Simulation summary

At the PBEsol level, Ti randomly substituted for Al in Al (space group Fm$\bar{3}$m) (concentration of 12.0 per 100 host sites) shows a root-mean-square displacement of the atoms from their lattice sites of 0.07 Å and a largest principal strain against the perfect crystal at equal volume (in any cell, uncertain by up to 2 points) of 0.7 %.